Calculated properties

We ran LDA on a sheet of Sb2Te3 (R-3m) (1 layer) and found that its cleavage energy is 0.36 J/m2.

We ran PBEsol on MgZn3Ge2Si2N8 (P1, No. 1) and found that its calculated band gap is 2.81 eV.

We ran PBE+D3(BJ) on Y2BNBr2 (Cm, No. 8) and found that its mean spacing of the layers is 9.885 Å.

When ilmenite-type LiNbO3(0001) (R-3, No. 148) (film 4.7 angstroms in thickness) is calculated with optB88-vdW, the ionization energy is 6.79 eV.

When MnP-type WP(001) (film 12.5 angstroms in thickness) is calculated with PBEsol, the surface energy is 2.47 J/m2.

When P_Te in moncheite (PtTe2) (site fraction 1/18) is calculated with optB88-vdW, the density of states within about 0.4 eV of the Fermi level is 0.358 states/eV per atom.

When the (100) surface of CsO3Cl (Pmn21) (13.1 Å film) is calculated with PBE, the surface energy is 0.12 J/m2.

We ran PBE on ScInCd2Al2O8 (Pm, No. 6) and found that its density is 5.418 g/cm³, its mean distance to the nearest neighbour is 2.002 Å, its lattice constant a is 5.798 Å, its lattice constant b is 3.335 Å, its lattice constant c is 9.197 Å and its β of the conventional cell is 102.5 °.

When the (100) surface of Ni2GeSi (P21) (13.6 Å film) is calculated with LDA, the density of states within about 0.2 eV of the Fermi level is 0.379 states/eV per atom.

We ran r2SCAN on Th3FePt2Pb3 (P-6, No. 174) and found that its volume is 23.6 Å³/atom.

When the (110) surface of γ-CuBr (F-43m) (11.9 Å film) is calculated with RPBE, the ionization energy is 5.25 eV.

When the (10-11) surface of α-Al2O3 (R-3c) (6.0 Å film) is calculated with HSE06@PBE, the ionization energy is 9.38 eV.